Compound; Space group; Case; Method; Remark; Enthalpy of formation [eV atom⁻¹]
hexagonal NbW3Se8; P-6m2; -; LDA; doubtful: it includes the strain energy of another functional's geometry; -0.66
monoclinic BiLaKCsSe4; P2/m; -; r2SCAN; -; -1.48
tetragonal Al4CoCr3; P4/mmm; -; PET-OMat-S (machine-learned potential); -; -0.15
ZrVSnS6; P3m1; -; rev-vdW-DF2; -; -1.01
tetragonal Co2Pt5Zr; I4/mmm; moments aligned ferromagnetically; PBEsol; -; -0.50
tetragonal PtSnS4; I4_1md; -; r²SCAN-L; doubtful: it includes the strain energy of another functional's geometry; -0.19
monoclinic GaYSc6N8; C2; -; rSCAN; doubtful: it includes the strain energy of another functional's geometry; -1.88
rhombohedral In2AsSb; R3m; -; LAK; doubtful: it includes the strain energy of another functional's geometry; -0.35